First-principles data

* PbSe2 (P-3m1), gap: HSE06, wavelength: 365, period: 100, width: 30, height: 150: r2SCAN, with independent particles optical constant n of the film at a wavelength of 365 nm 1.66, film extinction coefficient at 365 nm 1.67